DFT results

Q: What does r2SCAN meta-GGA give for the (101) TmCu2Si2 surface in I4/mmm, #139?
A: The surface energy is 1.82 J/m^2.

Q: What does r2SCAN meta-GGA give for the (0001) surface of Hf4CS in R3m?
A: The surface energy is 1.63 J/m^2.

Task: estimate the r²SCAN+rVV10 result for the (001) ZrSnTe surface in P4/nmm.
Answer: surface energy 0.55 J/m^2

Task: estimate the DFT (PBE) result for the (100) ThIr<sub>2</sub> surface in Fd-3m (terminated at a different atomic plane).
Answer: surface energy 1.89 J/m^2

Task: estimate the DFT (PBE) result for the (101) CsCu<sub>2</sub>Se<sub>2</sub> surface in I4/mmm.
Answer: surface energy 0.21 J/m^2

Task: estimate the r2SCAN meta-GGA result for the (101) LiAlSi<sub>2</sub>N<sub>4</sub> surface in I-4 (remark: may be polar).
Answer: surface energy 2.68 J/m^2

Q: What does r2SCAN meta-GGA give for the (011) NaSr<sub>2</sub>Pd<sub>2</sub> surface in Immm (terminated at a different atomic plane) (remark: perhaps lowered by a distortion)?
A: The surface energy is 0.48 J/m^2.

Task: estimate the r2SCAN meta-GGA result for the (001) surface of CsIr2As2 in I4/mmm.
Answer: surface energy 0.32 J/m^2

Task: estimate the r2SCAN meta-GGA result for the (112) PdPtSi surface in Pnma.
Answer: surface energy 1.53 J/m^2

Q: What does r²SCAN+rVV10 give for the (110) surface of Th2AuGe3 in Imm2?
A: The surface energy is 1.15 J/m^2.

Task: estimate the DFT (PBE) result for the (311) surface of C15 CaAl2 in Fd-3m.
Answer: surface energy 0.93 J/m^2

Q: What does r2SCAN meta-GGA give for the (210) surface of Ir2BeAl in Fm-3m?
A: The surface energy is 2.89 J/m^2.